At the LC-ωPBE-D3(BJ)/SMD//B3LYP-D4 with no outer waters level, the aqueous conversion of [Zr(HPO4)(OH)3(H2O)2]⁻ (distorted octahedral, singlet, ligand bound by 1 phosphoryl O, protonated at phosphoryl O) to [Zr(HPO4)(OH)3(H2O)]⁻ (octahedral, singlet, ligand bound by 2 phosphoryl O, protonated at phosphoryl O) (balanced by liquid water; ligand, in any protonation state: phosphate) (remark: not checked against measurements) shows a standard Gibbs energy change at 25 °C of -0.9 kJ/mol.
According to PBE0-D3(BJ)/SMD//B3LYP-D4 with no outer waters, the aqueous conversion of [Zn(CH3S)(H2O)4]⁺ (distorted trigonal bipyramidal, singlet, ligand bound by 1 thiol S) to [Zn(CH3S)(H2O)5]⁺ (octahedral, singlet, ligand bound by 1 thiol S) (balanced by liquid water; ligand, in any protonation state: methanethiolate) (remark: not checked against measurements) has a standard Gibbs energy change at 25 °C of 10.0 kJ/mol.
At the ωB97M-V/SMD//B3LYP-D4 with 12 explicit outer waters and a learned potential's vibrations level, the aqueous conversion of [TiO(C2H3O2)(H2O)4]⁺ (pentagonal bipyramidal, singlet, ligand bound by 2 carboxyl O) to [TiO(C2H4O2)(OH)(H2O)3]⁺ (octahedral, singlet, ligand bound by 1 carboxyl O, protonated at carboxyl O) (balanced by liquid water; ligand, in any protonation state: acetate) (remark: not checked against measurements; unsure by about 10 kJ/mol) shows a standard Gibbs energy change at 25 °C of 25.0 kJ/mol.
According to r2SCAN-D4/SMD//B3LYP-D4 with no outer waters, the aqueous conversion of [CoI(H2O)5]⁺ (octahedral, quartet) to [CoI(H2O)4]⁺ (trigonal bipyramidal, quartet) (stoichiometry completed with H₂O(l)) (remark: not checked against measurements) has a standard Gibbs energy change at 25 °C of 12.5 kJ/mol.